First-principles data

| formula | symmetry | system | expt. | functional | remark | work function [eV] |
|---|---|---|---|---|---|---|
| MgLaCu | P$\bar{6}$2m, hexagonal | (10$\bar{1}$0) surface plane, 6.6 Å thick | - | DFT-PBEsol | - | 2.88 |
| TaV$_{2}$Co$_{5}$ | I4/mmm, tetragonal | (100) surface plane, 9.0 Å thick | - | DFT-HSE06 | - | 4.46 |
| VRh2Pt | Ama2 | (100) surface, 6.5 Å film | - | DFT-r2SCAN | - | 5.22 |
| Ti$_{5}$WZn$_{2}$ | I4/mmm, tetragonal | (100) surface plane, 11.3 Å thick | - | BEEF-vdW | - | 4.41 |
| Th$_{2}$Ge | I4/mcm, tetragonal | (101) surface plane, 9.3 Å thick | - | r²SCAN+rVV10 | - | 3.11 |
| NiPS | P2$_{1}$/c, monoclinic | (110) surface plane, 7.7 Å thick | - | TM | - | 5.12 |
| TiAs2-type HfSb$_{2}$ | - | (010) surface plane, 11.2 Å thick | - | rev-vdW-DF2 | - | 4.91 |
| HfCo$_{6}$Zn$_{5}$ | Cmmm, orthorhombic | (010) surface plane, 18.2 Å thick | - | DFT-r2SCAN | doubtful: the cells may be in different spin or electronic states, so their differences needn't come from the stated change | 4.68 |
| Zr$_{2}$NiZn$_{3}$ | - | (10$\bar{1}$0) thin film, slab thickness of about 9 Å, indexed in the ordered cell, Zn atoms nearest the surface replaced with Hg | - | BEEF-vdW | doubtful | 4.04 |
| NbMo4 | I4/m | (101) surface, 8.6 Å film | - | DFT-PBEsol | - | 3.94 |
| YIrPtSi2 | P4/nmm | (100) surface, 10.2 Å film | - | DFT-r2SCAN | - | 4.44 |
| NbVMn$_{2}$ | P4/mmm, tetragonal | (110) surface plane, 8.3 Å thick | - | DFT-r2SCAN | doubtful | 4.38 |
| Ti$_{2}$C | Pnma, orthorhombic | (100) surface plane, 9.9 Å thick | - | DFT-PBEsol | - | 2.77 |
| Mo$_{2}$C | P$\bar{3}$1m, trigonal | (10$\bar{1}$0) surface plane, 4.5 Å thick | Mo2C (phase not stated): work function = 4.74 eV | DFT-HSE06 | - | 4.28 |
| NiPtBi$_{2}$ | P$\bar{3}$m1, trigonal | (11$\bar{2}$0) surface plane, 8.5 Å thick | - | DFT-r2SCAN | - | 4.37 |
| ScRh$_{2}$Si | I4/mmm, tetragonal | (100) surface plane, 8.2 Å thick | - | DFT-PBEsol | - | 3.96 |
| BaPd$_{2}$Al$_{5}$ | Immm, orthorhombic | (100) surface plane, 10.4 Å thick | - | r²SCAN+rVV10 | - | 3.92 |
| ScFe4Si2 | P42/mnm | (001) surface, 5.6 Å film | - | DFT-r2SCAN | doubtful | 4.50 |
| MoPd5 | Cmmm | (010) surface, 11.6 Å film | - | r²SCAN+SOC | - | 4.54 |
| Y$_{4}$PtZn$_{2}$Al | R$\bar{3}$m, rhombohedral | (11$\bar{2}$0) surface plane, 12.4 Å thick | - | BEEF-vdW | - | 3.71 |
| SrLaAu$_{3}$ | Cmcm, orthorhombic | (010) surface plane, 14.3 Å thick | - | r²SCAN+SOC | doubtful | 2.65 |
| Au$_{4}$Ag | C2/m, monoclinic | (110) surface plane, 6.9 Å thick | - | DFT-PBEsol | - | 5.11 |
| PdZnIn$_{4}$ | P4/mmm, tetragonal | (101) surface plane, 11.1 Å thick | - | DFT-HSE06 | - | 4.06 |
| MoNiP | Pnma, orthorhombic | (010) surface plane, 10.9 Å thick | - | DFT-r2SCAN | - | 4.65 |